Computed values

| Compound | Symmetry | System | Theory | Result |
|---|---|---|---|---|
| Sr2AgGaO4 | P4/mmm | - | MACE-MPA-0 (machine-learned potential) | volume per atom 15.9 A^3/atom |
| Ni<sub>2</sub>Fe<sub>3</sub> | Fmmm | - | PET-OMat-S (machine-learned potential) | volume per atom 11.3 A^3/atom |
| AgCuAl | P3m1 | - | PBEsol | volume per atom 14.6 A^3/atom |
| Ge<sub>3</sub>Si<sub>3</sub>N<sub>8</sub> | P-6 | (0001)-plane biaxial strain: -2.25%, cell clamped out of plane | AM05 | conduction-band effective mass 0.40 m0 |